Calculated properties

r²SCAN predicts that In4AlN2P3 in R3m has a formation energy of -0.24 eV atom⁻¹.